Calculated properties

Calculations on ScHfSb in P4/nmm, no. 129 with r2SCAN meta-GGA yield a resistivity times mean free path, ρλ (along c) of 37.89 10⁻¹⁶ Ω m².
With revPBE0, we obtain for ordered Sn0.75Ge0.25Te in Pm-3m, no. 221 (remark: doubtful: the cell and its end members may not have kept one structure) an energy of mixing from SnTe and GeTe in the Fm-3m structure of 22.67 meV/atom.